amorphous-phase Nb$_{2}$O$_{5}$, one N2 molecule, energetically preferred site in one glass model, centered 2.77 Å from the nearest atom of the unperturbed network, closest approach N–O at 2.78 Å, guest at rest by r2SCAN+rVV10 (remark: a learned potential made the glass) => highest harmonic frequency of the guest (host atoms fixed) 2490 cm-1, harmonic vibrational frequency of the guest's 2nd highest mode with the glass atoms frozen 170 cm-1, 3rd highest harmonic frequency of the guest (host atoms fixed) 140 cm-1, 4th highest harmonic vibrational wavenumber of the guest in the rigid glass 130 cm-1, 5th highest harmonic vibrational wavenumber of the guest in the rigid glass 110 cm-1, 6th highest harmonic vibrational wavenumber of the guest in the rigid glass 60 cm-1
borosilicate glass with four B to 15 Si (modelled as Si30B8O72), one HF molecule, at one cell's bottleneck, in a ring of 6 Si, 2 B and 8 O atoms, centred 2.03 Å from the nearest atom of the undisturbed glass, closest contact H to O 1.54 Å, at the transition state by r2SCAN+rVV10 (remark: the glass is a bond-switching model) => highest harmonic frequency of the guest (host atoms fixed) 3400 cm-1, harmonic vibrational frequency of the guest's 2nd highest mode with the glass atoms frozen 890 cm-1, 3rd highest harmonic frequency of the guest (host atoms fixed) 690 cm-1, 4th highest harmonic vibrational wavenumber of the guest in the rigid glass 330 cm-1, 5th highest harmonic vibrational wavenumber of the guest in the rigid glass 160 cm-1
amorphous-phase GeSe$_{2}$, one CO2 molecule, energetically preferred site in one glass model, centered 3.15 Å from the nearest atom of the unperturbed network, closest approach C–Se at 3.34 Å, guest at rest by r2SCAN+rVV10 (remark: a learned potential made the glass) => 7th highest harmonic vibrational wavenumber of the guest in the rigid glass 60 cm-1, 8th highest harmonic vibrational wavenumber of the guest in the rigid glass 60 cm-1
amorphous-phase LaAlO$_{3}$, one He atom, at one cell's bottleneck, in a ring of 2 Al, 2 La and 4 O atoms, centred 1.83 Å from the nearest atom of the undisturbed glass, closest contact He to O 2.09 Å, at the transition state by r2SCAN+rVV10 (remark: a learned potential made the glass; the top is approximate, as no saddle converged) => highest harmonic frequency of the guest (host atoms fixed) 720 cm-1, harmonic vibrational frequency of the guest's 2nd highest mode with the glass atoms frozen 460 cm-1
amorphous-phase Sc$_{2}$O$_{3}$, one N2 molecule, energetically preferred site in one glass model, centered 0.87 Å from the nearest atom of the unperturbed network, closest approach N–Sc at 2.30 Å, guest at rest by r2SCAN+rVV10 (remark: a learned potential made the glass; bonds of the glass change; for the intact gas, which may also react with the glass) => highest harmonic frequency of the guest (host atoms fixed) 2430 cm-1, harmonic vibrational frequency of the guest's 2nd highest mode with the glass atoms frozen 370 cm-1, 3rd highest harmonic frequency of the guest (host atoms fixed) 330 cm-1, 4th highest harmonic vibrational wavenumber of the guest in the rigid glass 280 cm-1, 5th highest harmonic vibrational wavenumber of the guest in the rigid glass 240 cm-1, 6th highest harmonic vibrational wavenumber of the guest in the rigid glass 170 cm-1
amorphous TiSi2O6, one CO2 molecule, at one cell's lowest site, centred 3.05 Å from the nearest atom of the undisturbed glass, closest contact O to O 3.04 Å, at rest by r2SCAN+rVV10 (remark: a learned potential made the glass; for the intact gas, which may also react with the glass) => 7th highest harmonic vibrational wavenumber of the guest in the rigid glass 70 cm-1, 8th highest harmonic vibrational wavenumber of the guest in the rigid glass 50 cm-1
SiN:H (Si-rich, amorphous, H content 13 at.%, model Si$_{52}$N$_{56}$H$_{16}$), one N2 molecule, energetically preferred site in one glass model, centered 2.54 Å from the nearest atom of the unperturbed network, closest approach N–H at 2.44 Å, guest at rest by r2SCAN+rVV10 (remark: the glass is a bond-switching model; for the intact gas, which may also react with the glass) => highest harmonic frequency of the guest (host atoms fixed) 2480 cm-1, harmonic vibrational frequency of the guest's 2nd highest mode with the glass atoms frozen 180 cm-1, 3rd highest harmonic frequency of the guest (host atoms fixed) 150 cm-1, 4th highest harmonic vibrational wavenumber of the guest in the rigid glass 120 cm-1, 5th highest harmonic vibrational wavenumber of the guest in the rigid glass 90 cm-1, 6th highest harmonic vibrational wavenumber of the guest in the rigid glass 90 cm-1
SiO$_{2}$ (amorphous, ordinary density, from bond switching), one Xe atom, at one cell's bottleneck, in a ring of 7 Si and 7 O atoms, centred 2.19 Å from the nearest atom of the undisturbed glass, closest contact Xe to O 2.77 Å, at the transition state by r2SCAN+rVV10 (remark: the glass is a bond-switching model) => highest harmonic frequency of the guest (host atoms fixed) 180 cm-1, harmonic vibrational frequency of the guest's 2nd highest mode with the glass atoms frozen 140 cm-1
amorphous-phase As$_{2}$Se$_{3}$, one Ar atom, TS geometry at one supercell's bottleneck, centred 1.73 Å from the nearest atom of the empty host, with a closest Ar–As contact of 3.21 Å by r2SCAN+rVV10 (remark: a learned potential made the glass; the top is approximate, as no saddle converged) => highest harmonic frequency of the guest (host atoms fixed) 140 cm-1, harmonic vibrational frequency of the guest's 2nd highest mode with the glass atoms frozen 110 cm-1
amorphous HfAl2O5, one triplet O2 molecule, at one cell's lowest site, centred 0.75 Å from the nearest atom of the undisturbed glass, closest contact O to Al 2.02 Å, at rest by r2SCAN+rVV10 (remark: a learned potential made the glass; bonds of the glass change; the search can miss sites where the gas takes an electron or reacts; the gas is partly an ion, which semilocal DFT favours; some of the gas's spin passes to the glass) => highest harmonic frequency of the guest (host atoms fixed) 1160 cm-1, harmonic vibrational frequency of the guest's 2nd highest mode with the glass atoms frozen 500 cm-1, 3rd highest harmonic frequency of the guest (host atoms fixed) 340 cm-1, 4th highest harmonic vibrational wavenumber of the guest in the rigid glass 300 cm-1, 5th highest harmonic vibrational wavenumber of the guest in the rigid glass 240 cm-1, 6th highest harmonic vibrational wavenumber of the guest in the rigid glass 210 cm-1
amorphous-phase Ta$_{3}$N$_{5}$, one H2 molecule, energetically preferred site in one glass model, centered 2.43 Å from the nearest atom of the unperturbed network, closest approach H–N at 2.11 Å, guest at rest by r2SCAN+rVV10 (remark: a learned potential made the glass; for the intact gas, which may also react with the glass) => highest harmonic frequency of the guest (host atoms fixed) 4100 cm-1, harmonic vibrational frequency of the guest's 2nd highest mode with the glass atoms frozen 730 cm-1, 3rd highest harmonic frequency of the guest (host atoms fixed) 600 cm-1, 4th highest harmonic vibrational wavenumber of the guest in the rigid glass 540 cm-1, 5th highest harmonic vibrational wavenumber of the guest in the rigid glass 440 cm-1, 6th highest harmonic vibrational wavenumber of the guest in the rigid glass 390 cm-1
organosilicate glass (SiCOH) with one methyl group to each Si (modelled as Si22C22O33H66), one Cl2 molecule, at one cell's bottleneck, centred 1.09 Å from the nearest atom of the undisturbed glass, closest contact Cl to H 2.66 Å, at the transition state by r2SCAN+rVV10 (remark: the glass is a bond-switching model; for the intact gas, which may also react with the glass; a lower path may be missing) => highest harmonic frequency of the guest (host atoms fixed) 560 cm-1, harmonic vibrational frequency of the guest's 2nd highest mode with the glass atoms frozen 170 cm-1, 3rd highest harmonic frequency of the guest (host atoms fixed) 120 cm-1, 4th highest harmonic vibrational wavenumber of the guest in the rigid glass 100 cm-1, 5th highest harmonic vibrational wavenumber of the guest in the rigid glass 90 cm-1